1. RbSiH2 (C2, monoclinic): DFT (PBEsol) (remark: without LO-TO splitting) highest Γ-point phonon frequency 1877 cm-1
2. Y2AgGa (P4/mmm, tetragonal), with the lattice vectors of Y2CuGa: HISS theoretical energy band gap 0.0 eV
3. NiAuSn (I4/mmm, tetragonal), -0.75% axial strain in the [100] direction: SevenNet-0 (machine-learned potential) average volume per atom 18 Å³/atom
4. BaPbI (R-3m, rhombohedral): HSE06+D3(BJ) theoretical energy band gap 0.0 eV
5. Cs2AgAuTe2 (P-6m2, hexagonal): MACE-MPA-0 (machine-learned potential) enthalpy of formation -0.7 eV atom⁻¹
6. VWSe2Te2 (P3m1, trigonal), with the lattice vectors of TaWSe2Te2: optB86b-vdW average DOS within approximately ±0.2 eV of the Fermi level 0.235 states/eV per atom, spin polarization near EF -61.25 %, maximum spin magnetic moment on a single atom 0.862 μ_B
7. TiMo2NbC2 (Pm, monoclinic): MACE-MPA-0 (machine-learned potential) softest optical mode frequency at q = 0 (negative if unstable) 128.2 cm-1
8. CdBe5S5Se (P3m1, trigonal): DFT (PBEsol) Debye characteristic temperature from elastic data 490.7 K
9. Hf3TaRh4 (Cm, monoclinic): PET-OMat-S (machine-learned potential) polycrystalline transverse sound velocity 1.916 km/s, Debye characteristic temperature from elastic data 248.3 K
10. LuSc3S3O4 (Amm2, orthorhombic): mTASK directionally averaged hole effective mass (harmonic mean) 0.677 m_e
11. ordered Ga0.5Al0.5N (P-4m2, tetragonal): M05 theoretical lowest direct band-gap energy E_dir 5.095 eV
12. Sb2ScAlO6 (R3m, rhombohedral): DFT (r2SCAN) average volume per atom 13 Å³/atom
13. Hf2RuN3 (I4/mmm, tetragonal): hybrid DFT (HSE06) enthalpy of formation -1.2 eV atom⁻¹
14. B3N2P (I-4m2, tetragonal), (110) in-plane biaxial strain of +0.75%: DFT (r2SCAN) (remark: doubtful) κl,avg (300 K) 155.9 W/m-K, κL (⊥ c, 300 K) 176.2 W/m-K, κl,avg (300 K, no isotope scattering) 171.2 W/m-K
15. CsCaAs (P4/nmm, tetragonal): hybrid DFT (HSE06) theoretical energy band gap 2.2 eV
16. Sn3Si2 (Imm2), +1% uniaxial strain along [010], other dimensions held: SevenNet-l3i5 (machine-learned potential) softest optical mode frequency at q = 0 (negative if unstable) 34.57 cm-1
17. V2Al (Cmcm), +3% biaxial strain in the (010) plane, other dimensions held: HISS theoretical energy band gap 0.0 eV
18. H2Pb2SOI2 (Cm, monoclinic): evGW@r2SCAN theoretical energy band gap 3.2 eV
19. CoAuP (P4/nmm, tetragonal): HISS+SOC average volume per atom 14 Å³/atom
20. Ti3S2Se3Te (P3m1), +1.8% shear strain between [11-20] and [1-100]: hybrid DFT (HSE06) theoretical energy band gap 0.0 eV
21. Cs2KAl3Bi3H3 (R3, rhombohedral): DFT (PBEsol) enthalpy of formation -0.3 eV atom⁻¹
22. KAg2PS4 (I-42m, tetragonal): DFT (PBEsol) enthalpy of formation -0.5 eV atom⁻¹
23. ordered Mg0.25Zn1.75Si (P-43m, cubic): PET-OMat-S (machine-learned potential) average volume per atom 18 Å³/atom
24. Hf2NiGa (P4/mmm, tetragonal): DFT (PBEsol) bulk modulus B 139 GPa